Calculated properties

V_O–N complex near the a-SiO2/a-InGaZnO4 interface, model 2 (a-InGaZnO4 side of interface 1, d = 2.3 Å) was studied in r2SCAN (remark: one site in one model; the defect moves or rebonds away from this site; an unsure charge correction; a lower structure may be missing; not checked against measurements), where its energy change on passivation, atoms exchanged with N2 molecules, Fermi level at midgap of amorphous InGaZnO4 (negative if exothermic) equals 2.28 eV and its defect passivation energy using NH3 precursor, 3/2 H2 released, mid-gap Fermi level of amorphous InGaZnO4 (negative = energy released) equals 3.27 eV.
an O vacancy with added N near the interface of amorphous HfO2 on amorphous SiO2 (2.7 Å into the amorphous HfO2 from interface 1) was studied in HSE06 (remark: one site in one model; includes a wider rearrangement of the stack; a lower structure may be missing; not checked against measurements), where its energy change on passivation, atoms exchanged with N2 molecules, Fermi level at midgap of amorphous HfO2 (negative if exothermic) equals 1.08 eV and its defect passivation energy using NH3 precursor, 3/2 H2 released, mid-gap Fermi level of amorphous HfO2 (negative = energy released) equals 2.20 eV.
an O vacancy with added N near the interface of Al2O3 on As-terminated GaAs(001) (1.8 Å into the amorphous Al2O3 from interface 1, the upper As-terminated (001) face of GaAs against Al2O3) was studied in HISS (remark: one site in one model; not checked against measurements), where its passivation reaction energy relative to N2 molecules, with the Fermi level at GaAs midgap (negative if exothermic) equals -4.02 eV and its energy of passivation by NH3 with release of 3/2 H2 (exothermic if negative), Fermi level at mid-gap of GaAs equals -2.79 eV.